Calculations on rhombohedral Ag3Bi3MnSe8 (space group R-3m) with r2SCAN+rVV10 yield a compression modulus of 56 GPa. With r2SCAN+rVV10, we obtain for trigonal GST a per-atom electron population of the occupied Ge(4s) states of 1.9, a germanium 4s band centre (filled states only, valence band top at zero) of -7.59 eV, a per-atom electron population of the occupied Ge(4p) states of 2.2, a per-atom electron population of the occupied Sb(5s) states of 1.9, an antimony 5s band centre (filled states only, valence band top at zero) of -9.27 eV and a per-atom electron population of the occupied Sb(5p) states of 2.8. With DFT-HSE06, we obtain for monoclinic K2UTe3 (space group C2/m) a computed electronic band gap of 2.05 eV. With DFT-r2SCAN, we obtain for cubic ordered K0.875Li0.125Si (space group Pa-3) a compression modulus of 19 GPa. With DFT-r2SCAN, we obtain for orthorhombic Y2Cu2Zn (space group Immm) an interband contribution to ε2 at 0.5 eV of 73, an interband contribution to ε2 at 0.75 eV of 64, an interband contribution to ε2 at 1 eV of 47, an interband contribution to ε2 at 1.25 eV of 33, an interband contribution to ε2 at 1.5 eV of 22 and an interband contribution to ε2 at 2 eV of 12. Calculations on tetragonal La2Cu4Sn3Ge (space group P-4m2) with DFT-r2SCAN yield a plasma energy of 4.16 eV, a Fermi-surface rms average of vF of 6.23 ×10⁵ m/s, a resistivity–mean free path product (ρλ) of 18.9 ×10⁻¹⁶ Ω m², a minimum plasma frequency of 3.58 eV, a max. plasma freq. of 4.42 eV and a ρλ product along the best axis of 16.7 ×10⁻¹⁶ Ω m². Calculations on tetragonal CeEuO2Br2 (space group P4mm) with r2SCAN+rVV10 yield a distance between the nearest cerium and oxygen atoms of 2.26 Å, a distance between the nearest europium and oxygen atoms of 2.39 Å, a distance between the nearest europium and bromine atoms of 3.16 Å and a distance between the nearest cerium and bromine atoms of 3.26 Å. Calculations on orthorhombic La3Sn7 (space group Cmmm) with DFT-r2SCAN yield a 11 component of the elastic stiffness tensor in Voigt notation of 101 GPa, a 12 component of the elastic stiffness tensor in Voigt notation of 40.5 GPa, a 13 component of the elastic stiffness tensor in Voigt notation of 43.6 GPa, a 22 component of the elastic stiffness tensor in Voigt notation of 63.6 GPa, a 23 component of the elastic stiffness tensor in Voigt notation of 41.0 GPa and a 33 component of the elastic stiffness tensor in Voigt notation of 92.1 GPa.